{"formula": "Cs4Au2AsBi", "sg": "Amm2", "case": "neutral Li interstitial, 32-atom cell, from the pure elements", "xc": "r2SCAN+D3(BJ)", "remark": "doubtful", "energy of formation [eV]": 1.09}
{"formula": "tetragonal Yb5Au3", "sg": "I4/mcm, No. 140", "case": "neutral native Au interstitial, 32-atom cell, Yb-rich growth conditions", "xc": "TM", "remark": "doubtful: it includes the strain energy of another functional's geometry", "energy of formation [eV]": 1.46}
{"formula": "Pd5S2", "sg": "P-1", "case": "neutral S vacancy, 28-atom cell, S-rich", "xc": "r2SCAN+SOC", "remark": "doubtful: it includes the strain energy of another functional's geometry", "energy of formation [eV]": 1.64}
{"formula": "monoclinic Sn2Ge3SeTe4", "sg": "Cm, No. 8", "case": "neutral Ge vacancy (site 3 of 3), supercell size: 30 atoms, reference: pure elements", "xc": "PET-OMAD-S (machine-learned potential)", "remark": "doubtful: it includes the strain energy of another functional's geometry", "energy of formation [eV]": 0.36}
{"formula": "Cu4InSb", "sg": "F-43m", "case": "neutral Cu-on-In antisite, 24-atom cell, from the pure elements", "xc": "DFT (r2SCAN)", "remark": "doubtful", "energy of formation [eV]": -0.01}
{"formula": "orthorhombic Sc2ZrO", "sg": "Cmmm, No. 65", "case": "neutral O vacancy, supercell size: 36 atoms, reference: pure elements", "xc": "MACE-MPA-0 (machine-learned potential)", "energy of formation [eV]": 6.42}
{"formula": "orthorhombic BaSrZnAs2", "sg": "Cmc2_1, No. 36", "case": "neutral Sr on the Ba site, supercell size: 30 atoms, reference: pure elements", "xc": "r2SCAN+D4", "remark": "doubtful: it includes the strain energy of another functional's geometry", "energy of formation [eV]": 0.17}
{"formula": "trigonal Zr2C", "sg": "P-3m1, No. 164", "case": "neutral native Zr interstitial, 27-atom cell, C-rich growth conditions", "xc": "TM", "remark": "doubtful: it includes the strain energy of another functional's geometry", "energy of formation [eV]": 6.00}
{"formula": "tetragonal MoMnCo2", "sg": "P4/mmm, No. 123", "case": "neutral Mn vacancy, supercell size: 32 atoms, reference: pure elements", "xc": "DFT (r2SCAN)", "remark": "doubtful", "energy of formation [eV]": 4.29}
{"formula": "orthorhombic GaAl3Sb4", "sg": "Amm2, No. 38", "case": "neutral Sb vacancy (next to 2 Al and 2 Ga), supercell size: 32 atoms, reference: pure elements", "xc": "hybrid DFT (HSE06)", "remark": "doubtful: it includes the strain energy of another functional's geometry", "energy of formation [eV]": 3.82}
{"formula": "BeAl2Te4", "sg": "I-4", "case": "neutral Be vacancy, 35-atom cell, from the pure elements", "xc": "DFT (r2SCAN)", "energy of formation [eV]": 2.10}
{"formula": "Ge3Si", "sg": "Cm", "case": "neutral Ge vacancy (site 2 of 12), 64-atom cell, Si-rich", "xc": "DFT (PBEsol)", "remark": "doubtful", "energy of formation [eV]": 2.08}
{"formula": "tetragonal Ba4BiSe2", "sg": "I4_1/amd, No. 141", "case": "neutral Bi vacancy, supercell size: 28 atoms, reference: pure elements", "xc": "BEEF-vdW", "remark": "doubtful: it includes the strain energy of another functional's geometry", "energy of formation [eV]": 3.28}
{"formula": "orthorhombic TaWSe3Te", "sg": "Imm2, No. 44", "case": "neutral Te on the Se site (site 2 of 3), supercell size: 24 atoms, reference: pure elements", "xc": "r2SCAN+SOC", "remark": "doubtful: it includes the strain energy of another functional's geometry", "energy of formation [eV]": 0.82}
{"formula": "AgCu7", "sg": "Cmmm", "case": "neutral C interstitial, 32-atom cell, Cu-rich", "xc": "BEEF-vdW", "remark": "doubtful: it includes the strain energy of another functional's geometry", "energy of formation [eV]": 2.86}
{"formula": "tetragonal Si2C", "sg": "I-4m2, No. 119", "case": "neutral Si vacancy (next to 4 C), 54-atom cell, Si-rich growth conditions", "xc": "PET-OMAD-S (machine-learned potential)", "energy of formation [eV]": 3.44}
{"formula": "rhombohedral CsNa2Bi", "sg": "R-3m, No. 166", "case": "neutral Bi vacancy, supercell size: 32 atoms, reference: pure elements", "xc": "DFT (r2SCAN)", "energy of formation [eV]": 3.08}
{"formula": "tetragonal Nb5Ru3", "sg": "P4/mmm, No. 123", "case": "neutral Ru vacancy (site 1 of 2), 32-atom cell, Ru-rich growth conditions", "xc": "DFT (r2SCAN)", "energy of formation [eV]": 2.46}
{"formula": "In5Ga2Sn4", "sg": "C2/m", "case": "neutral Ga vacancy, 33-atom cell, from the pure elements", "xc": "hybrid DFT (HSE06)", "remark": "doubtful: it includes the strain energy of another functional's geometry", "energy of formation [eV]": 0.05}
{"formula": "orthorhombic WSeTe", "sg": "Pmmn, No. 59", "case": "neutral Te vacancy, supercell size: 24 atoms, reference: pure elements", "xc": "r2SCAN+rVV10", "energy of formation [eV]": 2.97}
{"formula": "monoclinic Sr3Mg2In9", "sg": "C2/m, No. 12", "case": "neutral B at an interstitial site, supercell size: 28 atoms, reference: pure elements", "xc": "DFT (r2SCAN)", "energy of formation [eV]": 1.76}
{"formula": "tetragonal Sc3RhGa2", "sg": "P4/mmm, No. 123", "case": "neutral Sc on the Ga site, supercell size: 24 atoms, reference: pure elements", "xc": "DFT (PBEsol)", "energy of formation [eV]": 1.89}
{"formula": "tetragonal Ba2SrHf2O7", "sg": "I4/mmm, No. 139", "case": "neutral Sr on the Hf site, supercell size: 24 atoms, reference: pure elements", "xc": "r2SCAN+D3(BJ)-ATM", "remark": "doubtful: it includes the strain energy of another functional's geometry", "energy of formation [eV]": 9.97}
{"formula": "monoclinic HCrO2", "sg": "Cc, No. 9", "case": "neutral H vacancy, supercell size: 32 atoms, reference: pure elements", "xc": "DFT (r2SCAN)", "energy of formation [eV]": 1.64}